First-principles data

Q: What does DFT (PBEsol) give for a substitutional Sb impurity at the Sn site (9-fold site) in NaSn5 (space group #113) (1 of 20 replaced) (remark: doubtful)?
A: The substitution energy E_sub is 0.0 eV.

Q: What does DFT (PBEsol) give for Zr substituting for Ta (site 4 of 4) in Ta5NbN6 (space group Cm) (1 in 10)?
A: The substitution energy E_sub is -1.2 eV.

Task: estimate the PW91 result for a substitutional As impurity at the Se site in a sheet of Ge2S3Se (1 of 6 replaced) (remark: doubtful: it includes the strain energy of another functional's geometry).
Answer: substitution energy E_sub 1.0 eV

Q: What does PET-MAD-S 1.6 (machine-learned potential) give for a substitutional W impurity at the Ti site in Si4TaTi (space group #5) (1 of 5 replaced)?
A: The substitution energy E_sub is 1.8 eV.